With r²SCAN, we obtain for AgHf (space group #129) a computed energy gap of 0.0 eV. Calculations on NbSeBr (space group #160) with DD-r2SCANH with spin-orbit coupling yield a computed energy gap of 1.2 eV. With r²SCAN, we obtain for SnAlLi$_{2}$ (space group #123) a solar absorptivity of a planar surface of 26 %, a plasmonic quality factor −ε$_{1}$/ε$_{2}$ at 350 nm of 0.33, a R(350 nm) of 53 %, a T$_{vis}$ (daylight, 10 nm thick film) of 26 %, a polarised reflectance contrast ΔR at 350 nm of 29 points and an ω$_{p}$,mid/ω$_{p}$,max (principal values) of 1. Calculations on Sn$_{3}$LiNa$_{2}$ (space group #141) with r²SCAN yield an intraband plasma energy at the r2SCAN level of 3.37 eV, a line resistivity at 8 nm linewidth and 300 K (square cross-section, r2SCAN) of 58.8 μΩ cm, a phonon-limited resistivity at 77 K from the Ziman formula (r2SCAN) of 9.99 μΩ cm, a r2SCAN phonon-limited TCR at 300 K of 0.347 % per K, a Drude relaxation time at 300 K (r2SCAN) of 9.0 fs and an electrical resistivity anisotropy ratio (max/min) of 2.47. Calculations on CaSiF6 (space group R3m) with r²SCAN yield a formation energy of -3.7 eV/atom. As measured, CaSiF6 (tetragonal) has a formation enthalpy of -2824 kJ/mol (298.15 K). With anisotropic Eliashberg theory in PBEsol, we obtain for RhSrH$_{3}$ (space group #221) an anisotropic Eliashberg T$_{c}$ of 0.0 K. Calculations on AlLi$_{3}$As$_{2}$ (space group #72) with r²SCAN yield an electronic contribution to the dielectric constant of 7.63. With a learned potential, Reuss's bound at 300 K, on a structure that the potential relaxed and DFT didn't, we obtain for Hg$_{3}$IrTm$_{4}$ (space group #229) a bulk modulus in the Reuss approximation at 300 K computed with a machine-learned force field of 88.5 GPa.